With r2SCAN with the gap of HSE06, with independent particles, we obtain for Ba6Ni5O15 [R32] an imaginary refractive index k of the film at 193 nm of 1.11, a n_film(193 nm) of 2.10 and a thickness for OD 3 at 193 nm of 95 nm.

With Meep, on r2SCAN, we obtain for ε-dititanium nitride a polarization extinction ratio (PER) of the wire grid at 365 nm of 24.9 dB and a TM transmittance of the wire-grid polarizer at 365 nm of 65 %.

With r2SCAN, from the Fermi surface, we obtain for Li6TlIn3 [P2_1/m] an average Drude plasma frequency of 4.59 eV.

Calculations on Sc8N5 [R-3m] with isotropic Eliashberg theory in r2SCAN yield an isotropic Migdal–Eliashberg critical temperature of 0.0 K.